| Compound | Case | Method | Remark | Result |
|---|---|---|---|---|
| initially bare Si(100), with buckled dimers (p(2×2)), after adding 10.2 Cl per nm² | one impact of a neutral 35 eV Ar atom, incident along the normal, aimed at a point 0.1 Å from the highest Si atom, on a line that passes 1.85 Å from Cl 1.0 Å above the top and 0.10 Å from Si at the top, slab at 0 K, depths below the host's highest atom, negative above it | r²SCAN molecular dynamics | one trajectory, not a mean | projectile depth position (t = 1 fs) -4.20 Å; projectile depth position (t = 6 fs) -3.55 Å; projectile depth position (t = 11 fs) -2.90 Å; projectile depth position (t = 16.2 fs) -2.26 Å; projectile depth position (t = 22 fs) -1.62 Å; projectile depth position (t = 26.4 fs) -1.29 Å |
| reconstructed bare β-Si3N4(0001) | one impact of a neutral 25 eV Ne atom, normal incidence, impact parameters 1.78 Å to N (0.8 Å deep) and 0.46 Å to Si (1.9 Å deep), slab at 0 K, depth measured from the topmost host atom, positive inward | r²SCAN molecular dynamics | one trajectory, not a mean | projectile depth position (t = 0.8 fs) -1.52 Å; projectile depth position (t = 5 fs) -0.87 Å; projectile depth position (t = 9.3 fs) -0.23 Å; projectile depth position (t = 13.6 fs) 0.39 Å; projectile depth position (t = 18.3 fs) 0.90 Å; projectile depth position (t = 20.5 fs) 1.01 Å |
| uncovered W(100) substrate | one impact of a neutral 25 eV He atom, normal impact, aim point at in-plane distances of 1.81 and 1.89 Å from two outermost-layer W atoms, sample at 0 K, depths referenced to the topmost host atom, negative outward | r²SCAN molecular dynamics | one trajectory, not a mean | projectile depth position (t = 169.1 fs) -3.48 Å |